DFT results

monoclinic HfO2 (P2_1/c, monoclinic), Co at the Hf position (Co_Hf), net spin 4 μB at charge -1 and 3 μB at charge -2
functional: DD-r2SCAN
remark: from an extrapolated curve; such barriers missed their lab check, and real ones can be far lower
classical electron capture barrier at charge -1 from the configuration coordinate diagram: 2.25 eV